First-principles data

| Crystal | Space group | Method | Remark | Energy of mixing from LaCr2Si2C and LaCr2Ge2C in the P4/mmm structure [meV/atom] |
|---|---|---|---|---|
| La$_2$Cr$_4$Si$_3$GeC$_2$ | I4mm, no. 107 | LDA+SOC | doubtful: it includes the strain energy of another functional's geometry | 35.24 |